With HSE06 on r2SCAN geometries, we obtain for Zn_i at the As-terminated core of the Lomer dislocation in gallium arsenide [No. 216] (Burgers vector 1/2⟨110⟩, line along ⟨110⟩, glide plane (001), core structure: 5/7 ring, one defect per 16.0 Å of line) (remark: not checked against measurements; the crystal between the cell's cores is strongly sheared) a most stable charge state (at the core, Fermi level 47% of the way up the gap) of 0.00 e, a most stable charge state (in the bulk, Fermi level 47% of the way up the gap) of 2 e and a transition level above the bulk valence band (+2/0, in the bulk) of 0.78 eV.